Calculated properties

LAK on r²SCAN geometries run on a-InGaO (In:Ga = 3:1), O atom (bonded to 1 In and 3 Ga; 3.37 Å from the defect) at an O vacancy holding one H (charge +1; as H on metal; the missing O was bonded to 3 In and 1 Ga; nearest metals In at 2.0 Å, In at 2.1 Å, Ga at 2.1 Å, In at 2.7 Å and Ga at 3.7 Å) (remark: such values missed their lab check; a learned potential made the glass) finished: ¹⁷O quadrupolar coupling constant C_Q = 2.98 MHz